Simulation summary

## amorphous Ga$_2$O$_3$ (a-Ga$_2$O$_3$), O atom (bonded to 3 Ga at 1.83 to 2.01 Å), defect-free, quenched sample 5
r2SCAN with semicore states results
remark: such values missed their lab check; a learned potential made the glass
¹⁷O NMR quadrupolar coupling parameter C_Q: 5.89 MHz

## amorphous indium-gallium oxide (1:5 In:Ga), O atom (bonded to 3 Ga at 1.90 to 1.92 Å), defect-free, quenched sample 5
LAK on r2SCAN geometries results
remark: such values missed their lab check; a learned potential made the glass
¹⁷O NMR quadrupolar coupling parameter C_Q: 4.98 MHz

## amorphous In-Ga-Zn oxide (In:Ga:Zn = 5:1:3), O atom (bonded to 3 In; 3.47 Å from the defect) at an O vacancy holding one H (charge -1; as H on metal; the missing O was bonded to 3 In and 1 Zn; nearest metals In at 1.6 Å, In at 2.0 Å, Zn at 2.1 Å, In at 2.7 Å and In at 3.4 Å)
LAK on r2SCAN geometries results
remark: such values missed their lab check; a learned potential made the glass; it may ionize in a larger cell; metals trap two of the electrons, and in HSE06 such forms are almost never as stable as charge +1
¹⁷O NMR quadrupolar coupling parameter C_Q: 4.50 MHz

## amorphous indium-zinc oxide (1:1 In:Zn), O atom (bonded to 3 In; 3.49 Å from the defect) at an O vacancy holding one H (charge +1; as H on metal; the missing O was bonded to 3 In and 1 Zn; nearest metals Zn at 1.8 Å, In at 2.2 Å, In at 2.3 Å, In at 2.8 Å and In at 2.9 Å)
r2SCAN meta-GGA results
remark: such values missed their lab check; a learned potential made the glass
¹⁷O NMR quadrupolar coupling parameter C_Q: 5.69 MHz
EFG asymmetry parameter η: 0.47

## amorphous gallium-zinc oxide (5:1 Ga:Zn), O atom (bonded to 3 Ga at 1.85 to 1.89 Å) (the 2nd highest in coupling of 4 such), defect-free, quenched sample 8
LAK on r2SCAN geometries results
remark: such values missed their lab check; a learned potential made the glass
¹⁷O NMR quadrupolar coupling parameter C_Q: 5.35 MHz

## InGaZnO$_4$ (amorphous, low density, 5.24 g/cm³), O atom (bonded to 1 In and 2 Ga; to 2 In and 2 Ga without the defect; 1.68 Å from the defect) at an O vacancy (charge +2; the missing O was bonded to 1 In and 2 Ga; nearest metals Ga at 2.0 Å, In at 2.6 Å, Zn at 2.8 Å, Ga at 2.8 Å and Ga at 3.2 Å)
LAK on r2SCAN geometries results
remark: such values missed their lab check; a learned potential made the glass; includes a lasting rearrangement of the glass
¹⁷O NMR quadrupolar coupling parameter C_Q: 4.99 MHz

## amorphous indium-zinc oxide (1:2 In:Zn), O atom (bonded to 2 In and 2 Zn; 2.92 Å from the defect) at an O vacancy holding one H (charge +1; as H on metal; the missing O was bonded to 1 In and 3 Zn; nearest metals Zn at 1.7 Å, In at 1.9 Å, Zn at 2.2 Å, Zn at 2.7 Å and In at 3.3 Å)
LAK on r2SCAN geometries results
remark: such values missed their lab check; a learned potential made the glass
¹⁷O NMR quadrupolar coupling parameter C_Q: 1.62 MHz

## amorphous gallium-zinc oxide (2:1 Ga:Zn), O atom (bonded to 1 Ga and 2 Zn; 1.79 Å from the defect) at an O vacancy holding two H (charge +2; as one H on metal and a hydroxyl; the missing O was bonded to 2 Ga and 2 Zn; nearest metals Ga at 1.9 Å, Zn at 1.9 Å, Ga at 2.4 Å, Zn at 2.5 Å and Zn at 3.3 Å)
LAK on r2SCAN geometries results
remark: such values missed their lab check; a learned potential made the glass
¹⁷O NMR quadrupolar coupling parameter C_Q: 3.70 MHz

## amorphous mixed oxide of indium, gallium and zinc in the atomic proportions 1:1:2, O atom (bonded to 1 Ga and 3 Zn; 2.98 Å from the defect) at an O vacancy (charge 0; the missing O was bonded to 1 Ga and 3 Zn; nearest metals Ga at 1.4 Å, Zn at 1.7 Å, Zn at 1.7 Å, Zn at 2.3 Å and Zn at 3.3 Å)
LAK on r2SCAN geometries results
remark: such values missed their lab check; a learned potential made the glass
¹⁷O NMR quadrupolar coupling parameter C_Q: -2.33 MHz

## amorphous indium-gallium oxide (3:1 In:Ga), O atom (bonded to 3 In; 2.72 Å from the defect) at interstitial H (charge -1; as H on metal; nearest metals In at 1.9 Å, In at 1.9 Å, In at 2.4 Å, In at 3.1 Å and In at 3.2 Å)
r2SCAN meta-GGA results
remark: such values missed their lab check; a learned potential made the glass; usually not the lowest form at this charge
¹⁷O NMR quadrupolar coupling parameter C_Q: 6.14 MHz
EFG asymmetry parameter η: 0.52

## amorphous mixed oxide of indium, gallium and zinc in the atomic proportions 3:1:2, O atom (bonded to 2 In and 2 Zn; 3.07 Å from the defect) at an O vacancy holding two H (charge +2; as one H on metal and a hydroxyl; the missing O was bonded to 1 In and 2 Zn; nearest metals Zn at 1.9 Å, Zn at 2.0 Å, In at 2.1 Å, In at 3.3 Å and Ga at 3.4 Å)
HSE06 on r2SCAN geometries results
remark: such values missed their lab check; a learned potential made the glass
¹⁷O NMR quadrupolar coupling parameter C_Q: 2.81 MHz

## amorphous mixed oxide of indium, gallium and zinc in the atomic proportions 1:3:6, O atom (bonded to 1 In and 2 Zn; 2.98 Å from the defect) at interstitial H (charge -1; as H on metal; nearest metals Zn at 1.7 Å, Zn at 1.7 Å, Zn at 3.1 Å, Zn at 3.1 Å and Zn at 3.3 Å)
LAK on r2SCAN geometries results
remark: such values missed their lab check; a learned potential made the glass; usually not the lowest form at this charge
¹⁷O NMR quadrupolar coupling parameter C_Q: 3.98 MHz

## amorphous mixed oxide of indium, gallium and zinc in the atomic proportions 2:1:2, O atom (bonded to 3 In and 1 Ga; 3.80 Å from the defect) at an O vacancy (charge 0; the missing O was bonded to 2 In and 1 Ga; nearest metals In at 1.5 Å, In at 2.0 Å, Ga at 2.1 Å, Ga at 3.2 Å and Zn at 3.4 Å)
HSE06 on r2SCAN geometries results
remark: such values missed their lab check; a learned potential made the glass
¹⁷O NMR quadrupolar coupling parameter C_Q: 1.47 MHz

## amorphous gallium-zinc oxide (1:2 Ga:Zn), O atom (bonded to 1 Ga and 3 Zn; to 1 Ga and 2 Zn without the defect; 3.34 Å from the defect) at an O vacancy (charge 0; the missing O was bonded to 1 Ga and 3 Zn; nearest metals Zn at 1.7 Å, Zn at 1.8 Å, Zn at 1.9 Å, Ga at 3.0 Å and Zn at 3.2 Å)
HSE06 on r2SCAN geometries results
remark: such values missed their lab check; a learned potential made the glass; includes a lasting rearrangement of the glass
¹⁷O NMR quadrupolar coupling parameter C_Q: -3.55 MHz

## amorphous In-Zn oxide (In:Zn = 5:1), O atom (bonded to 2 In and 2 Zn; 3.74 Å from the defect) at interstitial H (charge +1; as a hydroxyl; nearest metals Zn at 2.4 Å, In at 2.6 Å, In at 2.7 Å, In at 2.8 Å and Zn at 2.8 Å)
HSE06 on r2SCAN geometries results
remark: such values missed their lab check; a learned potential made the glass
¹⁷O NMR quadrupolar coupling parameter C_Q: -3.39 MHz

## amorphous Ga-Zn oxide (Ga:Zn = 1:1), O atom (bonded to 3 Ga; 3.37 Å from the defect) at an O vacancy holding one H (charge +1; as H on metal; the missing O was bonded to 2 Ga and 1 Zn; nearest metals Ga at 1.8 Å, Ga at 1.9 Å, Zn at 2.6 Å, Zn at 2.9 Å and Ga at 3.3 Å)
HSE06 on r2SCAN geometries results
remark: such values missed their lab check; a learned potential made the glass
¹⁷O NMR quadrupolar coupling parameter C_Q: 5.52 MHz

## amorphous mixed oxide of indium, gallium and zinc in the atomic proportions 1:3:2, O atom (bonded to 2 Ga and 1 Zn at 1.85 to 1.92 Å), defect-free, quenched sample 8
LAK on r2SCAN geometries results
remark: such values missed their lab check; a learned potential made the glass
¹⁷O NMR quadrupolar coupling parameter C_Q: 5.28 MHz

## amorphous indium-gallium oxide (1:2 In:Ga), O atom (bonded to 1 In and 2 Ga; 2.84 Å from the defect) at an O vacancy (charge +2; the missing O was bonded to 3 Ga; nearest metals Ga at 1.9 Å, Ga at 2.2 Å, Ga at 2.6 Å, In at 2.8 Å and Ga at 3.1 Å)
r2SCAN meta-GGA results
remark: such values missed their lab check; a learned potential made the glass; includes a lasting rearrangement of the glass; the sign means little, as η is near 1
¹⁷O NMR quadrupolar coupling parameter C_Q: 5.13 MHz
EFG asymmetry parameter η: 0.94

## amorphous mixed oxide of indium, gallium and zinc in the atomic proportions 5:1:6, O atom (bonded to 2 In, 1 Ga and 1 Zn at 1.85 to 2.28 Å), defect-free, quenched sample 7
r2SCAN with semicore states results
remark: such values missed their lab check; a learned potential made the glass
¹⁷O NMR quadrupolar coupling parameter C_Q: -1.92 MHz

## amorphous mixed oxide of indium, gallium and zinc in the atomic proportions 2:1:3, O atom (bonded to 2 In and 2 Zn; 2.92 Å from the defect) at an O vacancy holding one H (charge -1; as H on metal; the missing O was bonded to 1 In and 3 Zn; nearest metals Zn at 2.0 Å, Zn at 2.2 Å, In at 2.2 Å, Zn at 2.4 Å and Zn at 3.2 Å)
r2SCAN meta-GGA results
remark: such values missed their lab check; a learned potential made the glass; it may ionize in a larger cell; metals trap two of the electrons, and in HSE06 such forms are almost never as stable as charge +1; the sign means little, as η is near 1
¹⁷O NMR quadrupolar coupling parameter C_Q: 2.42 MHz
EFG asymmetry parameter η: 0.94

## amorphous indium-gallium oxide (2:1 In:Ga), O atom (bonded to 2 In and 2 Ga at 1.89 to 2.31 Å), defect-free, quenched sample 6
r2SCAN with semicore states results
remark: such values missed their lab check; a learned potential made the glass
¹⁷O NMR quadrupolar coupling parameter C_Q: 2.44 MHz

## amorphous mixed oxide of indium, gallium and zinc in the atomic proportions 4:1:1, O atom (bonded to 3 In at 2.11 Å), defect-free, quenched sample 5
r2SCAN with semicore states results
remark: such values missed their lab check; a learned potential made the glass
¹⁷O NMR quadrupolar coupling parameter C_Q: 3.46 MHz

## amorphous In-Ga-Zn oxide (In:Ga:Zn = 1:2:1), O atom (bonded to 1 In, 1 Ga and 1 Zn at 1.84 to 2.14 Å), defect-free, quenched sample 7
r2SCAN with semicore states results
remark: such values missed their lab check; a learned potential made the glass
¹⁷O NMR quadrupolar coupling parameter C_Q: 4.63 MHz

## amorphous indium-zinc oxide (2:1 In:Zn), O atom (bonded to 3 In and 1 Zn; 3.02 Å from the defect) at interstitial H (charge -1; as a hydroxyl; nearest metals Zn at 2.5 Å, Zn at 2.6 Å, Zn at 2.6 Å, In at 2.7 Å and In at 2.8 Å)
LAK on r2SCAN geometries results
remark: such values missed their lab check; a learned potential made the glass; it may ionize in a larger cell; metals trap two of the electrons, and in HSE06 such forms are almost never as stable as charge +1
¹⁷O NMR quadrupolar coupling parameter C_Q: 2.57 MHz